Crystal	Symmetry	Theory	Result
Ta4NbRh	Cmmm	r2SCAN	resistivity times mean free path along worst axis 19.0 ×10⁻¹⁶ Ω m²
Ba2InZrO6	P4/mmm	r2SCAN	resistivity times mean free path along worst axis 31.4 ×10⁻¹⁶ Ω m²; spin polarisation of current -94 %
rhombohedral La3Rh8Pd	R-3m	r2SCAN	resistivity times mean free path along worst axis 23.3 ×10⁻¹⁶ Ω m²
tetragonal NdRh2Ge2	I4/mmm	r2SCAN	resistivity times mean free path along worst axis 20.3 ×10⁻¹⁶ Ω m²
VNi2Rh	Pmmn	r2SCAN	resistivity times mean free path along worst axis 25.1 ×10⁻¹⁶ Ω m²
CrRh8Pt2	C2/m	r2SCAN	resistivity times mean free path along worst axis 7.47 ×10⁻¹⁶ Ω m²; spin polarisation of current 41 %
orthorhombic BaAu2InS4	I222	r2SCAN+rVV10	resistivity times mean free path along worst axis 50.0 ×10⁻¹⁶ Ω m²
Y3MgRu	Fmmm	r2SCAN	resistivity times mean free path along worst axis 30.8 ×10⁻¹⁶ Ω m²; spin polarisation of current -17 %